VASP (PBEsol with hybrid band edges) gives CuI with Na impurities at 10^15.1 cm⁻³, grown at 300 °C under conditions corresponding to 1 on a scale from anion-poor (0) to anion-rich (1) a log₁₀ of the free-hole density nh in cm⁻³ of 19.34, a log10 of the compensating charge density in cm⁻³ of 17.39, a solid solubility as log10(atoms/cm³) of 16.84 and a supersaturation Δμ of -0.198 eV.

VASP (PBEsol with hybrid band edges) predicts that SnS with Na impurities at 10^18.8 cm⁻³, grown at 400 °C under conditions corresponding to 0.7 on a scale from anion-poor (0) to anion-rich (1) has a log₁₀ of the free-hole density nh in cm⁻³ of 18.82, an acceptor energy level of 0.00140 eV, a log10 of the compensating charge density in cm⁻³ of 12.32 and a supersaturation Δμ of -0.308 eV.

VASP (PBEsol with hybrid band edges) predicts that GaAs with Be impurities at 10^18 cm⁻³, grown at 600 °C under conditions corresponding to 0.7 on a scale from anion-poor (0) to anion-rich (1) has a log₁₀ of the free-hole density nh in cm⁻³ of 17.96, a log10 of the compensating charge density in cm⁻³ of 14.36, a solid solubility as log10(atoms/cm³) of 19.83 and a supersaturation Δμ of -0.647 eV.

Our DFT code (r2SCAN) gives WS2 with Nb impurities at 10^20.7 cm⁻³, grown at 1100 °C under conditions corresponding to 0.9 on a scale from anion-poor (0) to anion-rich (1) a log₁₀ of the free-hole density nh in cm⁻³ of 20.70, an acceptor energy level of 0.110 eV and a supersaturation Δμ of -0.132 eV.